First-principles data

Formula & Method & Shortest F–Mo bond length between adsorbate and surface [Å] & Shortest Si–Mo bond length between adsorbate and surface [Å] & Maximum F–Si bond distance in the adsorbate [Å] \\
\hline
SiF$_{3}$ adsorbed on the Mo(321) surface & rev-vdW-DF2 & 2.26 & 2.51 & 1.73 \\